At the GGA-PBEsol level, CdZn3O4 in P-4m2 shows an atomic volume of 12.8 Å³ per atom. At the GGA-PBEsol level, LaScS2 in R-3m shows an atomic volume of 20.5 Å³ per atom. At the r2SCAN+SOC level, Pd4InGaAl4 in C2/m (-3% [001] uniaxial strain) shows an atomic volume of 16.5 Å³ per atom. At the PET-MAD-S 1.6+D3(BJ) (machine-learned potential) level, 1T-hafnium disulfide (at p = 1.5 GPa) shows an atomic volume of 21.4 Å³ per atom. According to r²SCAN, HfTe in P-6m2 has an atomic volume of 23.4 Å³ per atom. At the SevenNet-0 (machine-learned potential) level, Ag3ScIn2Te6 in C2 shows an atomic volume of 35.2 Å³ per atom. At the SevenNet-0 (machine-learned potential) level, SrNbNO2 in I4cm shows an atomic volume of 13.7 Å³ per atom. According to r²SCAN, NiPdZn2As2 in P-4m2 (+0.75% [100] uniaxial strain) has an atomic volume of 16.1 Å³ per atom. At the r²SCAN level, HfTiPd2Cu2Al2 in P-4m2 shows an atomic volume of 14.9 Å³ per atom. According to PET-OMAD-S (machine-learned potential), GaAlN2 in R-3m has an atomic volume of 8.8 Å³ per atom. At the r²SCAN level, Mg6SeTe5 in R3 (+3% biaxial strain parallel to (10-10)) shows an atomic volume of 33.5 Å³ per atom. According to r2SCAN+D4+SOC, C3BrN in P2_1/m has an atomic volume of 18.8 Å³ per atom. According to PET-OMAD-S (machine-learned potential), BeCd2ZnTe4 in R3m (+1% biaxial strain parallel to (0001)) has an atomic volume of 29.9 Å³ per atom. At the r2SCAN+D3(BJ) level, Se2S in C2 (+2.4% biaxial strain parallel to (010)) shows an atomic volume of 26.7 Å³ per atom. At the TM level, Mn3PtAs in P-4m2 (remark: doubtful: the cell isn't fully relaxed) shows an atomic volume of 18.2 Å³ per atom. At the SG4 level, CuAlSeTe in Cc shows an atomic volume of 23.8 Å³ per atom.